First-principles data

Compound; Case; Functional; Remark; −log Ka at 25 °C
the aqueous equilibrium [PdCl3(H2O)]⁻ ⇌ [PdCl3(OH)]²⁻ + H⁺; -; PBE0-D3(BJ)/SMD//B3LYP-D4 with no outer waters and a literature proton hydration energy; "the same calculation in ωB97M-V/SMD missed its lab check; the method's mean absolute error on like measurements is 4.1 log units"; 12.5
[Ru(HO2)2(H2O)4]⁺(aq) = [Ru(HO2)2(OH)(H2O)3](aq) + H⁺(aq); ligand, in any protonation state: peroxide; LC-ωPBE-D3(BJ)/SMD//B3LYP-D4 with no outer waters and a literature proton hydration energy; "the same calculation in ωB97M-V/SMD missed its lab check; the method's mean absolute error on like measurements is 4.1 log units"; 9.5